First-principles data

Formula, Symmetry, Case, Theory, Remark, Formation energy [eV]
Ca3MgPd8, "Cm, no. 8", "neutral Pd vacancy (site 4 of 4), 36-atom cell, from the pure elements", rev-vdW-DF2, doubtful: it includes the strain energy of another functional's geometry, 1.62
Cs2Rb2OBr2, "I4/mmm, no. 139", "neutral Br vacancy, 35-atom cell, from the pure elements", r2SCAN+D3(BJ)-ATM, doubtful: it includes the strain energy of another functional's geometry, 4.56
MgTl2SnS4, "I-42m, no. 121", "neutral S interstitial, 32-atom cell, from the pure elements", GGA-PBEsol, -, 1.03
SnSi6C, "P3m1, no. 156", "neutral C on the Si site (site 2 of 6), 32-atom cell, from the pure elements", LAK, doubtful: it includes the strain energy of another functional's geometry, 1.32
rhombohedral Ba2BiTaO6, -, "neutral Ta on the Bi site, 40-atom cell, from the pure elements", GGA-PBEsol, doubtful, -1.86
Na2PdH4, "I4/mmm, no. 139", "neutral O interstitial, 28-atom cell, from the pure elements", GGA-PBEsol, -, -2.57
La6GeBi2Te3, "C2/m, no. 12", "neutral Ge on the Te site (site 2 of 2), 36-atom cell, from the pure elements", SevenNet-0 (machine-learned potential), -, 1.55
MgRu6As4, "P-6m2, no. 187", "neutral Ru vacancy (11-fold site), 33-atom cell, from the pure elements", PET-OMAD-S (machine-learned potential), -, 0.72
beryllium selenide (BeSe), "P4/nmm, no. 129", "neutral Be vacancy, 64-atom cell, Se-rich", PBEsol+D3(BJ), doubtful: it includes the strain energy of another functional's geometry, 1.87
TiZr2TaSe8, C2/m, "neutral Se vacancy (site 3 of 4), 24-atom cell, from the pure elements", r²SCAN, doubtful: it includes the strain energy of another functional's geometry, 2.67
Sr3TiRuO7, "I4mm, no. 107", "neutral Sr vacancy (site 1 of 3), 48-atom cell, from the pure elements", SevenNet-0 (machine-learned potential), -, 4.99
UBiTe, P4/nmm, "neutral H interstitial, 24-atom cell, from the pure elements", LDA, doubtful: it includes the strain energy of another functional's geometry, 0.04
CaRhAl11, "P-1, no. 2", "neutral Ca on the Al site (next to 10 Al), 26-atom cell, from the pure elements", PET-MAD-S 1.6 (machine-learned potential), -, 1.39
Ag7Al, P4/mmm, "neutral Ag vacancy (site 3 of 4), 32-atom cell, Ag-rich", LDA, doubtful: it includes the strain energy of another functional's geometry, 1.23
monazite-type lead selenate, -, "neutral O vacancy (site 3 of 4), 24-atom cell, from the pure elements", mBEEF, doubtful: it includes the strain energy of another functional's geometry, 1.01
Ti3GeN, "Cmcm, no. 63", "neutral C interstitial, 30-atom cell, from the pure elements", r2SCAN+D3(BJ), -, 1.71
YbCu4Cd, "F-43m, no. 216", "neutral H interstitial, 24-atom cell, from the pure elements", GGA-PBEsol, -, 0.18
Zn8STe7, "R3m, no. 160", "neutral Te vacancy (site 4 of 7), 48-atom cell, from the pure elements", GGA-PBEsol, "doubtful: the cells may differ in a second way, such as a distortion that only some of them made, so their differences needn't come from the stated change", 3.09
CsCoC4O4, "I-4, no. 82", "neutral Co vacancy, 40-atom cell, from the pure elements", r²SCAN, -, 5.24
Y3NiIn3Si2, "P31m, no. 157", "neutral Y vacancy, 27-atom cell, from the pure elements", LDA, doubtful: it includes the strain energy of another functional's geometry, 3.30
Hf6ZrN7, C2/m, "neutral H interstitial, 42-atom cell, from the pure elements", r2SCAN+SOC, doubtful: it includes the strain energy of another functional's geometry, 1.27
Co6Ga5Ge, "Cmmm, no. 65", "neutral Co vacancy (next to 6 Co, 6 Ga and 2 Ge), 36-atom cell, from the pure elements", GGA-PBEsol, -, 0.21
SrMgRh4, F-43m, "neutral Sr vacancy, 24-atom cell, from the pure elements", MACE-MPA-0 (machine-learned potential), -, 2.75
Sr2Zn3Al5, "P-4m2, no. 115", "neutral Zn on the Al site (site 2 of 4), 30-atom cell, from the pure elements", MACE-MPA-0 (machine-learned potential), -, 0.02
MgY2ScC, "P4/mmm, no. 123", "neutral Mg vacancy, 40-atom cell, from the pure elements", r²SCAN, -, 1.48
Sc4Si3, "I-43d, no. 220", "neutral B interstitial, 28-atom cell, Si-rich", rev-vdW-DF2, doubtful: it includes the strain energy of another functional's geometry, 0.91
Ru2CoPtAl4, "Cmmm, no. 65", "neutral Ru on the Pt site, 32-atom cell, from the pure elements", LDA, doubtful: it includes the strain energy of another functional's geometry, 1.09
Cd2OS, "Cm, no. 8", "neutral S vacancy (site 1 of 2), 32-atom cell, from the pure elements", r2SCAN+D3(BJ)-ATM, -, 2.60
BaMgAu2Zn2, "C2/m, no. 12", "neutral O interstitial, 24-atom cell, from the pure elements", r2SCAN+D3(BJ)-ATM, -, -3.48
TiRh2Pd, "P4/mmm, no. 123", "neutral Ti vacancy, 32-atom cell, from the pure elements", GGA-PBEsol, -, 4.65
Cu8In3Sn, "P3m1, no. 156", "neutral In vacancy (next to 12 Cu and 4 In), 36-atom cell, from the pure elements", PET-OMat-S (machine-learned potential), -, 0.24
CaMg5Y4, "P4/mmm, no. 123", "neutral Y vacancy (8-fold site), 40-atom cell, from the pure elements", MACE-MPA-0 (machine-learned potential), -, 1.55